[SG4] tetragonal Ba₂Sr₂SO₃ (space group I4/mmm): maximum zone-centre vibrational frequency of the computational cell = 341.2 cm^-1
[PET-MAD-S 1.6+D3(BJ) (machine-learned potential)] Ga₄TeSeS₂, nanosheet: maximum zone-centre vibrational frequency of the computational cell = 341.1 cm^-1, alloy formation energy referenced to the corresponding Ga₂SeS and Ga₂TeS sheets = 9.195 meV per atom
[MACE-MPA-0 (machine-learned potential)] trigonal Ba₃AsPO₂Se₆ (space group P3m1): maximum zone-centre vibrational frequency of the computational cell = 995.3 cm^-1
[MACE-MPA-0 (machine-learned potential)] orthorhombic Cs₂InCrI₃Cl₃ (space group Fmm2): maximum zone-centre vibrational frequency of the computational cell = 273.0 cm^-1
[PBEsol] GeGa2Te4 (space group I-4): maximum zone-centre vibrational frequency of the computational cell = 203.6 cm^-1
[MACE-MPA-0 (machine-learned potential)] orthorhombic LiAg₃Bi₄Zr₂O₈Se₄ (space group C222): maximum zone-centre vibrational frequency of the computational cell = 576.5 cm^-1
[SevenNet-0 (machine-learned potential)] orthorhombic MgZnCd₂O₄ (space group Pmmm): maximum zone-centre vibrational frequency of the computational cell = 498.2 cm^-1
[r2SCAN] cubic Fe₅Ge₃ (space group Im3̄m) (remark: doubtful): maximum zone-centre vibrational frequency of the computational cell = 264.2 cm^-1, m_L (most magnetic element) = 0.064 μB
[PBEsol] NaLiH2Se2 (space group Pnn2): maximum zone-centre vibrational frequency of the computational cell = 2298 cm^-1
[PBEsol] rhombohedral Ge₇Sb (space group R3m): maximum zone-centre vibrational frequency of the computational cell = 177.0 cm^-1
[r2SCAN] RbNaCuAs (space group Ama2): maximum zone-centre vibrational frequency of the computational cell = 281.2 cm^-1
[PET-OMat-S (machine-learned potential)] Pb8Se5STe2 (space group F222): maximum zone-centre vibrational frequency of the computational cell = 145.8 cm^-1
[PET-MAD-S 1.6 (machine-learned potential)] monoclinic Pb₈Se₃Te₂S₃ (space group P2/m): maximum zone-centre vibrational frequency of the computational cell = 182.2 cm^-1
[PBEsol] K3ScH2F4 (space group C2/m): maximum zone-centre vibrational frequency of the computational cell = 1207 cm^-1
[SevenNet-l3i5 (machine-learned potential)] monoclinic Cs₂KNaAu₂As₂ (space group Pm): maximum zone-centre vibrational frequency of the computational cell = 218.2 cm^-1
[r2SCAN] AlGa3Si2O10 (space group Cm): maximum zone-centre vibrational frequency of the computational cell = 949.5 cm^-1, E_mix (ref. Al₂SiO₅ and Ga₂SiO₅, both Cmcm) = 4.632 meV per atom